According to MVS, CoCu₂In₂ intermetallic in P3m1 (P = 4 GPa) (remark: doubtful) has a magnetic moment of 0.25 μB per atom. According to GW (G0W0 from PBEsol), YInCu2O4 in R-3m (1 + 1 superlattice) has a calculated band gap of 1.71 eV. According to PET-OMAD-S (machine-learned potential), PtCu₃ intermetallic in I4/mmm has a volume of 12.3 Å³ per atom. At the r2SCAN meta-GGA level, TaNi₅ intermetallic in P6̄2m (-4.5% strain along the [0001] axis, no transverse cell relaxation) shows a lowest optical phonon at the zone centre (negative if imaginary) of 158.6 cm⁻¹. At the r2SCAN+D3(BJ)-ATM level, NaKSbH in P3m1 shows a mean electronic relative permittivity of 5.081 and a long-wavelength refractive index (mean over directions) of 2.254. According to DFT (PBEsol), CsMg2Cl5 in C2 has a density of 2.345 g/cm³, a mean distance to the nearest neighbour of 2.464 Å, a lattice constant a of 10.68 Å, a lattice constant b of 5.970 Å, a lattice constant c of 8.009 Å and a β of the conventional cell of 95.90 °. According to DFT (PBEsol), BaCaGa4O8 in Imm2 (at 15 GPa) has a lowest optical phonon at the zone centre (negative if imaginary) of 103.6 cm⁻¹, a mean electronic relative permittivity of 3.727 and a long-wavelength refractive index (mean over directions) of 1.930. According to r2SCAN-L, ZnPtAl₅ intermetallic in P4/mmm has a density of states within about 0.2 eV of the Fermi level of 0.390 states/eV per atom.